DFT results

At the G0W0@r2SCAN level, Hf3As2 in Pnma shows a Fermi-level band narrowing in r2SCAN-based single-shot GW of 1 %, a r2SCAN+G0W0 occupied QP bandwidth of 7.08 eV and a quasiparticle renormalization factor Z at E_F from G₀W₀ on top of r²SCAN of 0.722.
According to G0W0@r2SCAN, NaSn2As2 in R-3m has a Fermi-level band narrowing in r2SCAN-based single-shot GW of -3 %, a r2SCAN+G0W0 occupied QP bandwidth of 7.73 eV and a quasiparticle renormalization factor Z at E_F from G₀W₀ on top of r²SCAN of 0.701.
At the G0W0@r2SCAN level, BaTaO3 in Pm-3m shows a Fermi-level band narrowing in r2SCAN-based single-shot GW of 8 %, a r2SCAN+G0W0 occupied QP bandwidth of 1.12 eV and a quasiparticle renormalization factor Z at E_F from G₀W₀ on top of r²SCAN of 0.654.
At the G0W0@r2SCAN level, InSn2S4 in Cmmm shows a Fermi-level band narrowing in r2SCAN-based single-shot GW of -6 %, a r2SCAN+G0W0 occupied QP bandwidth of 8.97 eV and a quasiparticle renormalization factor Z at E_F from G₀W₀ on top of r²SCAN of 0.71.
At the G0W0@r2SCAN level, cubic SrVO3 in Pm-3m shows a Fermi-level band narrowing in r2SCAN-based single-shot GW of 11 %, a r2SCAN+G0W0 occupied QP bandwidth of 1.30 eV and a quasiparticle renormalization factor Z at E_F from G₀W₀ on top of r²SCAN of 0.509.
At the G0W0@r2SCAN level, TiNbB2 in Amm2 shows a Fermi-level band narrowing in r2SCAN-based single-shot GW of -2 %, a r2SCAN+G0W0 occupied QP bandwidth of 11.75 eV and a quasiparticle renormalization factor Z at E_F from G₀W₀ on top of r²SCAN of 0.707.
At the G0W0@r2SCAN level, In4SbS8 in Cm shows a Fermi-level band narrowing in r2SCAN-based single-shot GW of -26 %, a r2SCAN+G0W0 occupied QP bandwidth of 7.08 eV and a quasiparticle renormalization factor Z at E_F from G₀W₀ on top of r²SCAN of 0.646.
At the G0W0@r2SCAN level, Bi2Ta3S6 in P63/mcm shows a Fermi-level band narrowing in r2SCAN-based single-shot GW of 0.00 %, a r2SCAN+G0W0 occupied QP bandwidth of 7.41 eV and a quasiparticle renormalization factor Z at E_F from G₀W₀ on top of r²SCAN of 0.667.
At the G0W0@r2SCAN level, Cs2HgInBr6 in Fm-3m shows a Fermi-level band narrowing in r2SCAN-based single-shot GW of -7 %, a r2SCAN+G0W0 occupied QP bandwidth of 7.98 eV and a quasiparticle renormalization factor Z at E_F from G₀W₀ on top of r²SCAN of 0.656.
At the G0W0@r2SCAN level, BaAlGe in P-6m2 shows a Fermi-level band narrowing in r2SCAN-based single-shot GW of 1 %, a r2SCAN+G0W0 occupied QP bandwidth of 0.75 eV and a quasiparticle renormalization factor Z at E_F from G₀W₀ on top of r²SCAN of 0.684.
According to G0W0@r2SCAN, Na2Ca2Ta3O10 in I4/mmm has a Fermi-level band narrowing in r2SCAN-based single-shot GW of -8 %, a r2SCAN+G0W0 occupied QP bandwidth of 1.28 eV and a quasiparticle renormalization factor Z at E_F from G₀W₀ on top of r²SCAN of 0.608.
At the G0W0@r2SCAN level, Rb2LaNb2O7 in Cmcm shows a Fermi-level band narrowing in r2SCAN-based single-shot GW of -23 %, a r2SCAN+G0W0 occupied QP bandwidth of 1.54 eV and a quasiparticle renormalization factor Z at E_F from G₀W₀ on top of r²SCAN of 0.573.